Calculated properties

[r²SCAN] Ti₂Ir₂PdCuAl₂ (space group P4̄m2): electrons per atom (filled shells, Cu 3d) = 9.7, band centre from the Fermi level (filled shells, Cu 3d) = -3.54 eV, electrons per atom (filled shells, Al 3p) = 2.5, band centre from the Fermi level (filled shells, Al 3p) = -4.02 eV
[r²SCAN] Ca₂Ir₂InAl₃ (space group Cm): electrons per atom (filled shells, Ir 5d) = 8.4, band centre from the Fermi level (filled shells, Ir 5d) = -2.67 eV, electrons per atom (filled shells, In 5s) = 1.2, band centre from the Fermi level (filled shells, In 5s) = -5.76 eV, electrons per atom (filled shells, In 5p) = 2.4, band centre from the Fermi level (filled shells, In 5p) = -2.79 eV
[r²SCAN] Rh₂Al₉ (space group P2₁/c): electrons per atom (filled shells, Rh 4d) = 8.5, band centre from the Fermi level (filled shells, Rh 4d) = -3.72 eV, electrons per atom (filled shells, Al 3p) = 2.1, band centre from the Fermi level (filled shells, Al 3p) = -4.04 eV
[r2SCAN+U] Cs₃CuCd₂F₉ (space group C2/m): electrons per atom (filled shells, F 2p) = 5.8, band centre from the valence band top (filled shells, F 2p) = -2.18 eV
[r²SCAN] LaRhTl (space group P6̄2m): electrons per atom (filled shells, La 5d) = 2.1, band centre from the Fermi level (filled shells, La 5d) = -2.27 eV, electrons per atom (filled shells, La 4f) = 0.2, band centre from the Fermi level (filled shells, La 4f) = -1.54 eV, electrons per atom (filled shells, Rh 4d) = 8.4, band centre from the Fermi level (filled shells, Rh 4d) = -2.00 eV
[r²SCAN] La₃Co₄ (space group Immm): electrons per atom (filled shells, La 5d) = 2.3, band centre from the Fermi level (filled shells, La 5d) = -1.93 eV, electrons per atom (filled shells, La 4f) = 0.2, band centre from the Fermi level (filled shells, La 4f) = -1.45 eV, electrons per atom (filled shells, Co 3d) = 7.8, band centre from the Fermi level (filled shells, Co 3d) = -2.23 eV
[r²SCAN] CaY5In4 (space group P4/mmm): electrons per atom (filled shells, Y 4d) = 2.1, band centre from the Fermi level (filled shells, Y 4d) = -1.71 eV, electrons per atom (filled shells, In 5s) = 1.2, band centre from the Fermi level (filled shells, In 5s) = -5.90 eV, electrons per atom (filled shells, In 5p) = 2.2, band centre from the Fermi level (filled shells, In 5p) = -2.20 eV
[r2SCAN+U] K₂NaVF₆ (space group R3̄m): electrons per atom (filled shells, K 3p) = 6.0, band centre from the valence band top (filled shells, K 3p) = -13.04 eV, electrons per atom (filled shells, V 3d) = 2.9, band centre from the valence band top (filled shells, V 3d) = -2.48 eV, electrons per atom (filled shells, F 2p) = 5.7, band centre from the valence band top (filled shells, F 2p) = -4.69 eV